First-principles data

compound & space group & case & method & crystal density [g cm⁻³] & mean distance to the closest neighbouring atom [Å] & smallest separation between any niobium atom and another atom [Å] & expt. \\
\hline
lithium metaniobate (LiNbO₃) & No. 12 & at 12 GPa & PBEsol & 4.771 & 1.953 & 1.936 & LiNbO3 (R3c) at ambient pressure: density 4.64 g/cm³ (298 K) \\